Simulation summary

When Nb3CrC4 [Pm-3m] is calculated with DFT-PBEsol (remark: doubtful), the energy of mixing ΔE_mix (reference states: NbC and CrC, both in space group Fm-3m) is 66.55 meV per atom.
When NbCr3C4 [Pm-3m] is calculated with SevenNet-0 (machine-learned potential) (remark: doubtful: the cell and its end members may not have kept one structure), the energy of mixing ΔE_mix (reference states: NbC and CrC, both in space group Fm-3m) is 163.5 meV per atom.